DFT results

Compound & System & Functional & Remark & Thermochemical threshold energy at 0 K [eV] \\
\hline
gas-phase dissociative ionization e⁻ + SiCl3(NMe2) → SiCl3 + NMe2⁺ + 2 e⁻ & - & PBE0-D3(BJ)//ωB97X-D3(BJ) & not checked against measurements; a ground state's spin is unsure; the ion is taken intact, though it has a lower isomer & 12.63 \\
the gas-phase dissociative electron attachment e⁻ + CoCl2(NH2) → CoCl(NH2)⁻ + Cl & - & CCSD(T)//ωB97X-D3(BJ) & not checked against measurements & 0.51 \\
gas-phase dissociative electron attachment e⁻ + LaCp3 → LaCp2 + Cp⁻ & - & ωB97M-V//ωB97X-D3(BJ) & not checked against measurements & 2.60 \\
gas-phase dissociative ionization e⁻ + GaH2(NMe3) → GaH(NMe3)⁺ + H + 2 e⁻ & - & r²SCAN-D4//ωB97X-D3(BJ) & not checked against measurements & 8.70 \\
the gas-phase dissociative ionization e⁻ + SbMe2(NCO) → SbMe(NCO) + CH3⁺ + 2 e⁻ & - & ωB97M-V//ωB97X-D3(BJ) & not checked against measurements & 12.26 \\
the gas-phase dissociative electron attachment e⁻ + GaMeI → GaI + CH3⁻ & - & r²SCAN-D4//ωB97X-D3(BJ) & not checked against measurements & 1.08 \\
gas-phase dissociative electron attachment e⁻ + TeH(SMe) → TeH + SMe⁻ & - & PBE0-D3(BJ)//ωB97X-D3(BJ) & not checked against measurements & 0.39 \\
F⁻ formation from gaseous CHFBrI by electron-induced ion-pair dissociation, leaving CHBrI⁺ & - & ωB97M-V//ωB97X-D3(BJ) & not checked against measurements & 9.15 \\
dissociative ionization of gaseous Ru(C6H6)(C4H6) by electron impact to give Ru(C4H6) + C6H6⁺ + 2 e⁻ & ligand: butadiene & PBE0-D3(BJ)//ωB97X-D3(BJ) & not checked against measurements & 12.05 \\
the gas-phase dissociative ionization e⁻ + CF3CH2OH → CF3 + CH2OH⁺ + 2 e⁻ & parent molecule: 2,2,2-trifluoroethanol & PBE0-D3(BJ)//ωB97X-D3(BJ) & - & 11.53 \\
gas-phase ion-pair formation e⁻ + GaMe2(CH2tBu) → GaMe2⁻ + CH2tBu⁺ (rearranged) + e⁻ & - & PBE0-D3(BJ)//ωB97X-D3(BJ) & not checked against measurements & 8.52 \\
the gas-phase dissociative ionization e⁻ + GeH3I → GeH3⁺ + I + 2 e⁻ & - & PBE0-D3(BJ)//ωB97X-D3(BJ) & not checked against measurements & 10.87 \\
reaction FSO3H(g) + e⁻ → OSFO2⁻(g) + H(g) & parent molecule: fluorosulfonic acid & PBE0-D3(BJ)//ωB97X-D3(BJ) & not checked against measurements & -0.54 \\
dissociative electron ionisation of an isolated SF2Cl molecule giving neutral SF2, Cl⁺ and 2 outgoing electrons & - & r²SCAN-D4//ωB97X-D3(BJ) & not checked against measurements & 14.61 \\
gas-phase dissociative electron attachment e⁻ + HfMe(OMe) → HfMe + OCH3⁻ & - & PBE0-D3(BJ)//ωB97X-D3(BJ) & not checked against measurements & 3.60 \\
the gas-phase dissociative ionization e⁻ + P(NH2)3 → P(NH2)2 + NH2⁺ + 2 e⁻ & - & PBE0-D3(BJ)//ωB97X-D3(BJ) & not checked against measurements & 14.47 \\